Computed values

Compound & Space group & Case & Method & Remark & Result \\
\hline
triclinic LiNi$_{4}$Cu$_{7}$ & P-1, no. 2 & - & RPBE & −1.05 eV and −0.95 eV on other faces & adsorption energy of COOH calculated with the RPBE functional -0.61 eV \\
tetragonal Hg$_{2}$SbI & P-4m2, no. 115 & no spin & r2SCAN+rVV10 & - & crystal density 7.24 g/cm3; crystal binding energy relative to isolated atoms 1.51 eV per atom \\
orthorhombic Ca$_{3}$Au$_{4}$Ga$_{7}$(123) & Immm, no. 71 & - & the study of adsorption in HSE06 (starting from r2SCAN's structures) & - & hydrogen adsorption energy calculated with the HSE06 hybrid functional -0.191 eV; HSE06 adsorption energy of CO -0.35 eV; HSE06 adsorption energy of H relative to that of CO 0.16 eV \\
orthorhombic Sr$_{2}$Ni$_{9}$Ge(130) & Cmmm, no. 65 & - & DFT-r2SCAN & - & γ$_{surf}$ 1.48 J m⁻² \\